DFT results

Mg at the Σ13 (431)[-111] symmetric tilt grain boundary in bcc Mo, substituting on the most compressed Mo site, one solute atom per 1.01 nm²
functional: r2SCAN
remark: this method missed its lab check
segregation energy from a substitutional site in bulk Mo (negative if bound): 0.12 eV